Compound	Symmetry	Functional	Voigt–Reuss–Hill shear modulus [GPa]	E_VRH [GPa]	Highest Γ-point phonon frequency of the simulation cell [1/cm]	Enthalpy of mixing ΔH_mix from the P4/nmm end members AgCuSb and AgAuSb [meV atom⁻¹]	Poisson's ratio from the Hill-averaged bulk and shear moduli	Longitudinal acoustic velocity (polycrystalline average) [km/s]
Ag4CuAu3Sb4	I-42m	PET-MAD-S 1.6 (machine-learned potential)	12.75	36.15	158.8	7.239	0.418	2.947